compound; symmetry; experiment; theory; result
Fe₂CoB₂; P4/mbm, no. 127; -; r2SCAN; "largest atomic moment 2.35 μB; magnetisation 1.68 T; size of the spin polarisation at Fermi level 45 %; lead of parallel spins over the best other order 152.2 meV per magnetic atom"
UGeSe; I4/mmm; ordered moment 0.3 μB (UGeTe type, for U); r2SCAN; "largest atomic moment 2.22 μB; magnetisation 0.00 T; size of the spin polarisation at Fermi level 0.0 %; lead of parallel spins over the best other order -7 meV per magnetic atom"
TlCrCl3; C2/c; -; PBE; "largest atomic moment 3.28 μB; magnetisation 0.00 T; lead of parallel spins over the best other order -51 meV per magnetic atom"
CsTiBr₃; P6₃/mmc, no. 194; -; r2SCAN+rVV10; "largest atomic moment 1.45 μB; magnetisation 0.00 T"